Relaxed structures from a DFT study of Te on As's site at the As core of the perfect 60° dislocation in GaAs (F-43m)

They can include metastable forms and reference structures, such as a clean host or a free molecule. Learned potentials proposed many of the starting structures, and made any amorphous part.

The defect in the dipole's cell (As287Ga288Te, charge +1), relaxed in r2SCAN:
576
Lattice="18.9511 -19.7375 -0.8986 22.6495 19.7375 0.508 0 0 16.0337" pbc="T T T"
As 24.824 -0.434 -0.229
As 23.019 -3.707 0.011
Ga 18.348 -2.875 -0.002
Ga 25.324 -2.87 0.014
Ga 23.184 -6.17 0.141
As 16.113 -3.752 0.093
As 20.645 -16.857 0.212
Ga 23.022 -16.02 0.21
As 23.189 -13.555 0.237
As 25.608 -10.272 0.23
Ga 20.93 -9.451 0.222
As 20.877 -6.99 0.163
As 27.96 -6.92 0.206
Ga 16.274 -6.194 0.223
As 30.338 -3.435 0.189
Ga 16.124 -16.036 0.27
As 16.278 -13.581 0.328
Ga 25.553 -12.762 0.252
Ga 18.581 -12.739 0.266
As 18.626 -10.283 0.267
Ga 27.954 -9.438 0.271
Ga 30.301 -5.991 0.272
Ga 14.074 -9.483 0.385
As 14.015 -7.057 0.389
Ga 11.652 -3.007 0.413
As 11.146 -0.638 0.397
As 11.793 -10.302 0.522
Ga 32.876 -2.739 0.495
Ga 9.458 -6.382 0.627
As 7.153 -7.059 0.736
As 40.426 -0.434 0.665
As 33.503 -0.318 0.738
Ga 35.913 0.444 0.695
As 9.491 -3.996 0.801
As 36.463 2.866 0.839
Ga 5.128 -2.846 0.907
Ga 32.139 3.966 1.009
Ga 34.448 7.03 0.965
As 5.703 -0.433 1.081
Ga 1.194 0.446 1.051
Ga 8.124 0.367 1.095
As 8.821 2.765 1.147
As 29.903 3.109 1.145
As 32.132 6.355 1.062
Ga 27.561 7.07 1.242
Ga 29.811 10.267 1.167
Ga 11.363 3.461 1.271
As 11.317 6.008 1.252
Ga 13.654 6.927 1.328
As 13.659 9.447 1.276
As 27.519 9.491 1.259
Ga 16.003 10.273 1.349
Ga 25.324 13.587 1.345
Ga 25.446 3.741 1.412
As 18.406 6.154 1.408
As 25.313 6.186 1.354
Ga 20.712 6.983 1.404
As 20.668 9.444 1.377
Ga 22.971 10.28 1.353
As 23.023 12.737 1.382
As 16.064 12.761 1.355
Ga 18.424 13.558 1.398
As 25.477 16.041 1.432
As 14.448 -0.538 1.549
As 16.255 2.839 1.464
As 23.211 2.86 1.504
Ga 18.559 3.689 1.492
As 18.62 16.022 1.459
Ga 20.993 16.866 1.467
As 21.365 -0.44 1.749
Ga 16.68 0.392 1.668
Ga 23.622 0.422 1.732
As 28.274 -0.359 1.773
As 19.526 -3.714 2.024
Ga 21.801 -2.879 1.986
As 26.607 -3.657 2.063
Ga 14.94 -2.922 2.073
Ga 28.951 -2.771 2.121
Ga 30.27 0.901 2.066
Ga 19.536 -16.019 2.224
Ga 22.039 -12.73 2.242
As 22.094 -10.266 2.229
Ga 24.424 -9.451 2.224
As 17.424 -7.012 2.227
As 24.391 -6.975 2.161
Ga 19.703 -6.169 2.158
Ga 26.718 -6.136 2.186
As 17.201 -16.882 2.26
As 19.711 -13.562 2.263
Ga 15.183 -12.73 2.346
As 29.12 -10.315 2.294
Ga 17.487 -9.459 2.276
As 31.477 -6.886 2.308
As 15.202 -10.294 2.375
Ga 12.873 -6.264 2.41
As 12.757 -3.85 2.392
Ga 10.639 -9.527 2.541
Ga 33.854 -6.121 2.454
As 34.014 -3.637 2.505
As 10.616 -7.125 2.596
Ga 36.45 -2.862 2.57
As 36.97 -0.432 2.687
Ga 39.351 0.423 2.679
Ga 6.064 -6.206 2.763
Ga 8.453 -3.085 2.828
Ga 32.571 0.729 2.786
As 6.154 -3.774 2.862
Ga 35.465 3.784 2.864
As 35.544 6.206 2.947
As 33.173 3.084 2.982
As 9.048 -0.719 3.101
As 2.266 -0.411 3.05
Ga 4.641 0.446 3.084
As 5.203 2.87 3.11
Ga 7.648 3.635 3.145
Ga 30.996 7.11 3.09
As 30.965 9.513 3.148
Ga 28.761 3.902 3.166
As 7.759 6.122 3.165
As 28.718 6.309 3.228
Ga 10.14 6.895 3.235
As 12.671 2.712 3.311
As 24.111 9.455 3.349
Ga 12.489 10.321 3.259
Ga 26.391 10.303 3.28
As 26.42 12.741 3.331
Ga 13.149 0.244 3.43
As 26.598 2.913 3.423
Ga 14.993 3.642 3.425
As 14.881 6.126 3.356
As 21.883 6.16 3.413
Ga 17.209 6.969 3.399
Ga 24.161 7.006 3.362
As 17.18 9.445 3.362
Ga 19.508 10.264 3.381
As 19.57 12.73 3.399
Ga 21.896 13.565 3.397
As 19.768 2.86 3.521
Ga 22.042 3.704 3.493
As 22.087 16.024 3.465
Ga 24.415 16.895 3.452
As 17.901 -0.442 3.719
Ga 20.162 0.414 3.712
Ga 27.044 0.497 3.724
As 24.824 -0.433 3.78
As 23.02 -3.707 4.02
Ga 18.343 -2.875 4.005
Ga 25.325 -2.869 4.023
Ga 23.184 -6.17 4.149
As 16.107 -3.751 4.092
As 20.644 -16.856 4.22
Ga 23.021 -16.019 4.217
As 23.189 -13.554 4.246
As 25.607 -10.269 4.24
Ga 20.93 -9.45 4.231
As 20.877 -6.99 4.17
As 27.96 -6.919 4.215
Ga 16.272 -6.192 4.23
As 30.338 -3.434 4.198
Ga 16.124 -16.035 4.277
As 16.278 -13.58 4.335
Ga 25.551 -12.758 4.261
Ga 18.581 -12.739 4.275
As 18.626 -10.283 4.275
Ga 27.954 -9.437 4.279
Ga 30.301 -5.991 4.281
Ga 14.071 -9.481 4.393
As 14.014 -7.058 4.396
Ga 11.649 -3.011 4.416
As 11.141 -0.638 4.396
As 11.788 -10.291 4.52
Ga 32.877 -2.739 4.503
Ga 9.471 -6.372 4.627
As 7.16 -7.052 4.735
As 40.424 -0.435 4.675
As 33.502 -0.318 4.747
Ga 35.913 0.443 4.703
As 9.48 -3.989 4.765
As 36.464 2.864 4.847
Ga 5.161 -2.852 4.89
Ga 32.139 3.967 5.017
Ga 34.446 7.039 4.97
As 5.706 -0.436 5.085
Ga 8.128 0.343 5.077
Ga 1.193 0.447 5.059
As 8.821 2.751 5.149
As 32.133 6.356 5.069
As 29.903 3.11 5.153
Ga 27.561 7.072 5.249
Ga 29.811 10.276 5.173
Ga 11.359 3.459 5.274
As 11.316 6.007 5.26
Ga 13.654 6.927 5.336
As 13.658 9.447 5.284
As 27.521 9.493 5.267
Ga 25.446 3.742 5.421
As 18.407 6.154 5.417
As 25.314 6.187 5.362
Ga 20.712 6.983 5.412
As 20.669 9.444 5.385
Ga 16.003 10.273 5.358
Ga 22.972 10.281 5.36
As 23.024 12.738 5.39
As 16.063 12.761 5.363
Ga 18.423 13.558 5.407
Ga 25.324 13.59 5.351
As 25.497 16.042 5.432
As 16.256 2.839 5.471
As 23.211 2.86 5.512
Ga 18.559 3.689 5.5
As 18.616 16.022 5.469
Ga 20.987 16.867 5.478
As 14.448 -0.538 5.554
Ga 16.68 0.392 5.676
Ga 23.622 0.422 5.74
As 21.365 -0.439 5.758
As 28.274 -0.358 5.781
As 19.526 -3.714 6.03
Ga 21.801 -2.879 5.993
As 26.607 -3.656 6.072
Ga 14.943 -2.922 6.076
Ga 28.951 -2.771 6.13
Ga 30.269 0.902 6.074
Ga 19.535 -16.019 6.232
Ga 22.039 -12.73 6.25
As 22.094 -10.265 6.237
Ga 24.424 -9.45 6.234
As 17.424 -7.012 6.234
As 24.391 -6.975 6.17
Ga 19.703 -6.169 6.166
Ga 26.718 -6.136 6.195
As 17.201 -16.881 6.269
As 19.71 -13.561 6.272
As 29.119 -10.316 6.303
Ga 17.487 -9.459 6.283
As 31.477 -6.886 6.316
Ga 15.184 -12.731 6.354
As 15.203 -10.295 6.381
Ga 12.873 -6.265 6.417
As 12.761 -3.852 6.393
Ga 10.639 -9.528 6.545
Ga 33.854 -6.121 6.463
As 34.014 -3.637 6.515
As 10.617 -7.128 6.601
Ga 36.448 -2.862 6.58
As 36.969 -0.432 6.697
Ga 39.35 0.423 6.687
Ga 6.066 -6.206 6.757
Ga 8.455 -3.087 6.79
Ga 32.571 0.729 6.795
As 6.156 -3.775 6.865
Ga 35.465 3.784 6.87
As 35.544 6.206 6.949
As 33.173 3.084 6.989
As 9.05 -0.722 7.099
As 2.267 -0.412 7.057
Ga 4.642 0.444 7.083
As 5.202 2.869 7.116
Ga 7.648 3.632 7.143
Ga 30.996 7.11 7.096
Ga 28.761 3.902 7.174
As 7.759 6.12 7.17
As 28.718 6.309 7.236
Ga 10.139 6.895 7.242
As 30.965 9.513 7.153
As 12.672 2.714 7.316
Ga 12.489 10.321 7.267
Ga 26.391 10.304 7.286
As 26.422 12.741 7.336
Ga 13.149 0.248 7.432
As 26.598 2.913 7.431
Ga 14.994 3.643 7.432
As 14.881 6.127 7.364
As 21.883 6.16 7.421
Ga 17.209 6.969 7.407
Ga 24.161 7.006 7.37
As 17.18 9.446 7.371
As 24.112 9.456 7.356
Ga 19.509 10.265 7.389
As 19.57 12.73 7.408
Ga 21.897 13.566 7.404
Ga 24.422 16.894 7.448
As 19.768 2.86 7.529
Ga 22.042 3.705 7.501
As 22.091 16.024 7.47
As 17.902 -0.443 7.727
Ga 20.163 0.414 7.721
Ga 27.044 0.497 7.733
As 24.824 -0.433 7.788
As 23.018 -3.707 8.028
Ga 18.348 -2.875 8.011
Ga 25.324 -2.869 8.031
As 16.113 -3.752 8.094
As 20.644 -16.856 8.228
Ga 23.021 -16.019 8.223
As 25.608 -10.272 8.248
Ga 20.93 -9.45 8.239
As 20.877 -6.99 8.178
As 27.959 -6.92 8.223
Ga 16.275 -6.193 8.238
Ga 23.184 -6.17 8.158
As 30.338 -3.435 8.206
Ga 16.124 -16.035 8.286
As 16.278 -13.581 8.344
As 23.189 -13.554 8.253
Ga 25.553 -12.762 8.269
Ga 18.581 -12.739 8.283
As 18.625 -10.283 8.283
Ga 27.954 -9.438 8.288
Ga 30.301 -5.992 8.289
Ga 14.074 -9.485 8.401
As 14.017 -7.06 8.401
Ga 11.66 -3 8.405
As 11.139 -0.634 8.399
As 11.793 -10.303 8.518
Ga 32.876 -2.739 8.512
Ga 9.462 -6.387 8.625
As 7.155 -7.059 8.735
As 9.495 -3.999 8.728
As 40.424 -0.434 8.683
Ga 35.913 0.444 8.712
As 33.502 -0.318 8.755
Ga 5.148 -2.851 8.883
As 36.463 2.867 8.856
Ga 32.139 3.965 9.025
Ga 34.448 7.029 8.974
As 5.703 -0.436 9.091
Ga 1.193 0.447 9.066
Ga 8.121 0.357 9.062
As 32.132 6.354 9.076
As 8.82 2.758 9.153
As 29.903 3.107 9.16
Ga 29.811 10.267 9.178
Ga 11.362 3.461 9.28
As 11.316 6.007 9.267
Ga 13.654 6.927 9.344
Ga 27.561 7.07 9.257
As 13.658 9.447 9.293
As 27.52 9.491 9.274
Ga 25.446 3.741 9.429
As 18.407 6.154 9.425
As 25.313 6.186 9.37
Ga 20.713 6.983 9.42
As 20.669 9.444 9.393
Ga 16.003 10.273 9.366
Ga 22.972 10.281 9.368
As 23.025 12.738 9.398
As 16.064 12.761 9.372
Ga 18.424 13.558 9.415
Ga 25.326 13.588 9.356
As 25.49 16.042 9.437
As 16.257 2.839 9.479
As 23.211 2.86 9.521
Ga 18.56 3.69 9.508
As 18.62 16.022 9.477
Ga 20.992 16.867 9.485
As 14.45 -0.538 9.56
Ga 16.682 0.393 9.683
Ga 23.622 0.422 9.749
As 21.365 -0.439 9.766
As 28.274 -0.359 9.789
As 19.524 -3.714 10.04
Ga 21.8 -2.879 10.002
As 26.606 -3.657 10.08
Ga 14.96 -2.92 10.079
Ga 28.95 -2.772 10.138
Ga 30.269 0.9 10.083
Ga 19.536 -16.019 10.24
As 22.094 -10.266 10.246
Ga 24.424 -9.451 10.242
As 17.426 -7.013 10.242
As 24.391 -6.976 10.178
Ga 19.705 -6.169 10.174
Ga 26.718 -6.137 10.203
As 17.201 -16.881 10.277
As 19.71 -13.562 10.28
Ga 22.039 -12.731 10.258
As 29.119 -10.317 10.311
Ga 17.488 -9.46 10.292
As 31.477 -6.886 10.325
Ga 15.183 -12.733 10.362
As 15.203 -10.297 10.39
Ga 12.89 -6.278 10.431
As 12.776 -3.862 10.374
Ga 10.646 -9.558 10.544
Ga 33.854 -6.122 10.471
As 34.014 -3.637 10.523
As 10.632 -7.154 10.581
Ga 36.45 -2.862 10.587
Ga 8.404 -3.008 10.654
As 36.97 -0.431 10.705
Ga 39.351 0.423 10.696
Ga 6.072 -6.214 10.756
Ga 32.571 0.729 10.803
As 6.143 -3.775 10.866
Ga 35.464 3.785 10.88
As 33.173 3.084 10.998
As 35.542 6.207 10.96
As 9.06 -0.692 11.095
As 2.266 -0.411 11.065
Ga 4.638 0.448 11.088
As 5.201 2.87 11.124
Ga 30.996 7.104 11.104
Ga 7.647 3.626 11.155
Ga 28.761 3.898 11.182
As 7.759 6.115 11.18
As 28.716 6.306 11.244
As 30.963 9.508 11.161
As 12.675 2.722 11.325
Ga 10.139 6.892 11.251
Ga 12.488 10.32 11.276
Ga 26.391 10.303 11.293
As 26.424 12.743 11.344
Ga 13.167 0.264 11.441
As 26.597 2.911 11.439
Ga 15 3.646 11.441
As 14.882 6.129 11.372
As 21.883 6.16 11.429
Ga 17.211 6.97 11.415
Ga 24.161 7.006 11.378
As 17.181 9.446 11.379
As 24.111 9.456 11.364
Ga 19.51 10.265 11.398
As 19.572 12.731 11.416
Ga 21.899 13.566 11.412
As 19.768 2.86 11.538
Ga 22.042 3.704 11.509
As 22.094 16.025 11.479
Ga 24.425 16.894 11.458
As 17.901 -0.443 11.736
Ga 20.162 0.414 11.729
Ga 27.044 0.496 11.741
As 24.824 -0.434 11.796
As 23.018 -3.708 12.037
Ga 18.345 -2.876 12.022
Ga 25.324 -2.87 12.04
As 16.108 -3.751 12.109
As 20.644 -16.856 12.237
Ga 23.021 -16.02 12.234
Ga 20.93 -9.451 12.248
As 20.877 -6.99 12.187
As 27.959 -6.92 12.232
Ga 16.281 -6.192 12.247
Ga 23.184 -6.17 12.166
As 30.338 -3.435 12.214
Ga 16.124 -16.036 12.295
As 23.189 -13.555 12.262
Ga 25.553 -12.762 12.278
Ga 18.581 -12.74 12.292
As 18.626 -10.284 12.292
As 25.608 -10.273 12.256
Ga 27.954 -9.439 12.296
Ga 30.301 -5.992 12.298
As 16.278 -13.581 12.353
Ga 14.075 -9.491 12.41
As 14.025 -7.066 12.414
Ga 11.817 -2.936 12.405
As 11.147 -0.615 12.405
As 11.789 -10.297 12.537
Ga 32.876 -2.739 12.52
Ga 9.47 -6.594 12.635
As 7.126 -7.079 12.75
As 40.426 -0.434 12.691
Ga 35.913 0.444 12.72
Te 9.445 -3.996 12.816
As 33.502 -0.318 12.764
Ga 5.163 -2.837 12.899
As 36.463 2.866 12.864
Ga 32.139 3.965 13.034
Ga 34.447 7.033 12.987
As 5.697 -0.427 13.1
Ga 8.109 0.338 13.082
Ga 1.194 0.447 13.075
As 32.132 6.354 13.086
As 8.819 2.743 13.163
As 29.903 3.108 13.17
Ga 29.798 10.245 13.189
Ga 11.363 3.457 13.294
As 11.316 6.005 13.277
Ga 27.557 7.061 13.266
As 13.658 9.446 13.301
As 27.508 9.481 13.284
Ga 25.445 3.738 13.438
As 18.407 6.154 13.434
As 25.309 6.182 13.379
Ga 13.654 6.926 13.353
Ga 20.713 6.983 13.429
As 20.67 9.445 13.402
Ga 16.003 10.273 13.375
Ga 22.973 10.281 13.377
As 23.027 12.739 13.406
As 16.064 12.761 13.38
Ga 18.424 13.558 13.423
Ga 25.329 13.59 13.366
As 25.503 16.044 13.445
As 16.256 2.838 13.489
As 23.21 2.858 13.529
Ga 18.56 3.689 13.517
As 18.62 16.022 13.485
Ga 20.992 16.867 13.493
As 14.447 -0.54 13.574
Ga 16.682 0.392 13.692
As 21.365 -0.44 13.775
As 28.274 -0.359 13.798
Ga 23.621 0.42 13.757
As 19.524 -3.715 14.049
Ga 21.8 -2.88 14.011
As 26.606 -3.657 14.088
Ga 14.961 -2.924 14.106
Ga 28.951 -2.772 14.147
Ga 30.269 0.901 14.092
Ga 19.536 -16.019 14.25
Ga 24.425 -9.451 14.25
As 24.391 -6.976 14.186
Ga 19.705 -6.169 14.184
Ga 26.718 -6.137 14.211
As 17.201 -16.882 14.286
As 19.71 -13.562 14.289
Ga 22.039 -12.731 14.267
As 22.094 -10.266 14.254
As 29.119 -10.317 14.32
Ga 17.488 -9.46 14.301
As 17.426 -7.012 14.253
As 31.477 -6.886 14.333
Ga 15.184 -12.733 14.372
As 15.203 -10.297 14.401
Ga 12.886 -6.271 14.427
As 12.771 -3.853 14.426
Ga 33.854 -6.122 14.48
As 34.014 -3.637 14.531
Ga 10.647 -9.554 14.575
As 10.633 -7.149 14.646
Ga 36.45 -2.862 14.595
As 36.97 -0.432 14.713
Ga 39.351 0.423 14.704
Ga 6.068 -6.22 14.796
Ga 32.571 0.729 14.812
As 6.097 -3.78 14.9
Ga 35.464 3.785 14.889
As 33.173 3.084 15.007
As 35.543 6.207 14.97
Ga 8.332 -2.98 15.053
As 9.05 -0.666 15.138
As 2.268 -0.411 15.074
Ga 4.641 0.447 15.112
As 5.202 2.87 15.135
Ga 30.996 7.106 15.115
Ga 7.649 3.625 15.164
Ga 28.761 3.9 15.192
As 7.76 6.115 15.187
As 30.965 9.51 15.172
As 12.671 2.711 15.338
As 28.717 6.307 15.253
Ga 10.139 6.893 15.26
Ga 12.489 10.32 15.284
Ga 26.389 10.301 15.307
As 26.598 2.912 15.448
As 14.881 6.126 15.381
As 21.882 6.16 15.438
Ga 17.209 6.969 15.424
Ga 24.161 7.005 15.387
As 17.181 9.445 15.388
As 24.11 9.455 15.374
Ga 19.509 10.265 15.406
As 19.571 12.73 15.424
As 26.419 12.74 15.355
Ga 21.899 13.566 15.421
Ga 13.155 0.246 15.46
As 19.768 2.859 15.547
Ga 14.994 3.642 15.451
Ga 22.042 3.704 15.518
As 22.095 16.024 15.485
Ga 24.427 16.895 15.466
As 17.901 -0.443 15.745
Ga 20.162 0.413 15.738
Ga 27.044 0.496 15.75
